HSE run on Zn2GaTaN4 in Pmn2_1 finished: calculated least direct gap = 3.99 eV, calculated band gap with spin-orbit coupling = 3.86 eV, calculated least direct gap with spin-orbit coupling = 3.99 eV
r²SCAN run on SrYPt2As2 in P6_3/mmc finished: states at the Fermi level = 0.30 per eV per atom